Measurements on LiO2V (R-3m) find a = 2.83, c = 14.87 Å (O3). When layered LiO2V in R-3m is calculated with HSE06+D3, the lattice parameter a is 2.877 Å and the c lattice constant is 14.215 Å.
Experimentally, HLi (Fm-3m) has a = 4.08 Å (NaCl type, 298 K). When rock-salt HLi is calculated with vdW-DF3-opt2, the lattice parameter a is 3.991 Å.
Experiment gives Cr2O3 (R-3c) a = 4.961, c = 13.599 Å. When eskolaite (Cr2O3) is calculated with RPBE, the lattice parameter a is 4.999 Å and the c lattice constant is 13.893 Å.
As measured, Au2Y (I4/mmm) has a = 3.691, c = 8.959 Å (MoSi2 type). When Au2Y in I4/mmm is calculated with r2SCAN, the lattice parameter a is 3.728 Å and the c lattice constant is 9.012 Å.